With r²SCAN+rVV10//rev-vdW-DF2, we obtain for the reaction TiCpCl3* → TiCl3* + (Cp)* on Si-terminated TiSi(210) (axes b < c < a) (remark: this method puts whole depositions too far uphill) a ΔE_r (each adsorbed species calculated separately) of -0.28 eV.
Calculations on the dissociation of adsorbed CH3NC(CH3)N to adsorbed CH3CNCH3 and N on Sc/Si-terminated ScSi(010) (unit cell with c < a < b) with r²SCAN+rVV10//rev-vdW-DF2 (remark: not checked against measurements; the program warned about an electronic state) yield a ΔE_r (each adsorbed species calculated separately) of 0.68 eV.
With r²SCAN+rVV10//rev-vdW-DF2, we obtain for the reaction H2* → 2 H* on Mo(110) precovered with 2.7 N(CH3)2 per nm² (1.12 nm² cell) (remark: not checked against measurements; an adsorbed state may be short-lived) a ΔE_r (each adsorbed species calculated separately) of -1.22 eV.
With optB88-vdW//rev-vdW-DF2, we obtain for MoO(OH)* dissociation to MoO* and OH* on the silicon-terminated hexagonal MoSi2(10-11) surface (remark: this method puts whole depositions too far uphill) a ΔE_r (each adsorbed species calculated separately) of 0.24 eV.
Calculations on formation of cyclo[CCH(O)CH2CH2CCHCH2CH2]* and H* from cyclo[CCH2CH2CH(O)CHCH2CH2CH]* on the Ru(0001) facet with RPBE//rev-vdW-DF2 (remark: not checked against measurements) yield a ΔE_r (each adsorbed species calculated separately) of -0.10 eV.
Calculations on the reaction SiMe2(nOct)(NMe2) → SiC11H26N* + CH3* (SiMe2(nOct)(NMe2) = (dimethylamino)dimethyl(octyl)silane) on bare W(110) (1.48 nm² cell) with r²SCAN+rVV10 (remark: not checked against measurements) yield a reaction energy to the adsorbed products relative to the separated reactants (annealed surface) of -3.45 eV.
With RPBE//rev-vdW-DF2, we obtain for the reaction Ti(C2H5)CpCl2* → Ti(C2H4)CpCl2* + H* on Al-terminated γ-TiAl(110) (remark: this method puts whole depositions too far uphill) a ΔE_r (each adsorbed species calculated separately) of 0.26 eV.
Calculations on the reaction Ru(tmm)(CO)3 → Ru(tmm)(CO)2* + CO (Ru(tmm)(CO)3 = tricarbonyl(trimethylenemethane)ruthenium) at a full inhibitor layer of HCOOH (bound by HCOOH + OH* → CHO2* + H2O; 4.1 per nm²) on amorphous SiO2 film surface with an areal OH density of 4.1/nm² (1.45 nm² cell) with r²SCAN+rVV10 (remark: not checked against measurements; one patch of a glass that a learned potential made; the slab has a lower form) yield a ΔE_r for forming the adsorbed products from the non-interacting reactants of 1.18 eV.
Calculations on the reaction O-[C4H12NSi]* + HfCp(NMe2)3 → O-Hf(C5H5)(NMe2)2* + [C4H12NSi]NMe2 (HfCp(NMe2)3 = (cyclopentadienyl)tris(dimethylamido)hafnium) at a full inhibitor layer of bis(dimethylamino)dimethylsilane (bound by SiMe2(NMe2)2 + H* → SiC4H12N* + C2H7N; 1.7 per nm²) on amorphous HfO2 film surface with an areal OH density of 6.7/nm² (1.19 nm² cell) with rev-vdW-DF2//r²SCAN+rVV10 (remark: not checked against measurements; one patch of a glass that a learned potential made; other bonds change too) yield a ΔE_r for forming the adsorbed products from the non-interacting reactants of 0.02 eV and an overall reaction energy, separated reactants to separated products of -0.01 eV.
Calculations on the decomposition of surface-bound CH3CO to surface-bound CH3C and oxygen adatom on Co(0001) with optB88-vdW//rev-vdW-DF2 (remark: not checked against measurements) yield a ΔE_r (each adsorbed species calculated separately) of -0.76 eV.
Calculations on the decomposition of adsorbed Sc(CH3C(CH2)CH3)Br2 to adsorbed ScBr2 and CH3C(CH2)CH3 species on the Al/Sc-terminated (111) surface of Al3Sc with RPBE//rev-vdW-DF2 (remark: this method puts whole depositions too far uphill) yield a ΔE_r (each adsorbed species calculated separately) of 0.31 eV.
With RPBE//rev-vdW-DF2, we obtain for the reaction cyclo[C(CH2CH3)CH2CH2CHCH]* → EtCpH* + H* on Ni/Si-terminated NiSi(111) (EtCpH: 1-ethylcyclopentadiene) (remark: not checked against measurements) a ΔE_r (each adsorbed species calculated separately) of 0.25 eV.
With r²SCAN+rVV10//rev-vdW-DF2, we obtain for the decomposition of surface-bound AlH2F to surface-bound AlH2 and fluorine adatom on Rh(111) (remark: this method puts whole depositions too far uphill; a bond is so stretched that an adsorbate may be little more than its pieces; the slab's lower magnetic state isn't used) a ΔE_r (each adsorbed species calculated separately) of 2.28 eV.
With rev-vdW-DF2//r²SCAN+rVV10, we obtain for the reaction I* + H* → HI(g) (recombinative desorption) at two top atoms that surface each other across a trough (Si-I and Ge-H) on H-terminated Si(110) except at the reaction site (1.25 nm² cell) (remark: not checked against measurements) a reaction energy with products at infinite separation of 2.79 eV.
With optB88-vdW//rev-vdW-DF2, we obtain for the reaction CHOH* → CH* + OH* on Ir(111) precovered with 7.8 CH per nm² (1.03 nm² cell) (remark: not checked against measurements) a ΔE_r (each adsorbed species calculated separately) of 0.05 eV.
With ωB97M-V//r²SCAN+rVV10 with a CCSD(T) cluster correction, we obtain for the reaction O-H* + butanal → O-(butanal·H)* on β-Si3N4(0001) with 6.0 OH and 6.0 NH per nm² (1.50 nm² cell) (remark: not checked against measurements; the slab has a lower form) a ΔE_r for forming the adsorbed products from the non-interacting reactants of -0.88 eV.